First-principles data

[RPBE-D3//r2SCAN+rVV10] TiCl4 adsorbed on fluorinated monoclinic HfO2(001), with 7.6 bridging F per nm², coverage 0.95 per nm², intact (remark: not checked against measurements; one of several forms of this termination; the surface is metastable, as it has a lower form): adsorption energy (negative if bound) = -1.38 eV